Simulation summary

Crystal, Symmetry, System, Functional, Remark, Result
CdHgBe3Se5, Imm2, "neutral Se-on-Hg antisite, 50-atom cell, from the pure elements", r2SCAN, doubtful: it includes the strain energy of another functional's geometry, formation energy 1.53 eV
Hf2Zr2SnS10, "P-3m1, trigonal", "neutral interstitial Li (Li_i), 45-site supercell, all Δμ = 0 relative to the elemental phases", PET-OMat-S+D3(BJ) (machine-learned potential), -, formation energy -1.86 eV
MnCoAl2, "P4/mmm, tetragonal", -, PBE, -, magnetic moment 0.53 μB/atom
SnPtS4, "P2/m, monoclinic", -, r2SCAN+rVV10, -, electron effective mass 0.48 m_e
In3Al4GaAs8, Amm2, -, LDA, -, hole mass (harmonic mean over directions) 0.128 m_e; energy of mixing from In3Ga5As8 and In3Al5As8 in the Amm2 structure -0.115 meV/atom
Heusler LiPd2Ge, Fm-3m, -, WC, -, density of states within about 0.2 eV of the Fermi level 0.453 states/eV per atom; mean Fermi velocity 7.079 10⁵ m/s
SrCu2O3, Pmmn, "Lu substituting for Sr, 1 in 8", r2SCAN, -, density of states within about 0.4 eV of the Fermi level 0.308 states/eV per atom
NbTi3O8, "Cmmm, orthorhombic", -, LAK, -, density of states within about 0.4 eV of the Fermi level 0.498 states/eV per atom
(11-20)-oriented ordered CdSe0.5Te0.5 surface, "P3m1, trigonal", 6.6 Å thick film, MACE-MPA-0 (machine-learned potential), -, surface energy 0.19 J/m2
(100)-oriented WGeSi surface, "I4mm, tetragonal", 6.5 Å thick film, PBEsol, -, work function 4.94 eV
ordered PbS0.5Se0.5, "P3m1, trigonal", -, PBEsol, -, lattice constant a 5.045 Å; lattice constant c 6.021 Å; density 6.575 g/cm³; mean distance to the nearest neighbour 2.913 Å; shortest distance between two atoms 2.913 Å
Sb2S3, "C2/m, monoclinic", "two-dimensional crystal, thickness 1 layer", PBE+D3(BJ), -, cleavage energy 0.31 J/m2